Within anisotropic Eliashberg theory in PBEsol, Sc4Ir8GaAl2Sn in P4/mmm is found to have a superconducting temperature by anisotropic Eliashberg theory of 0.0 K.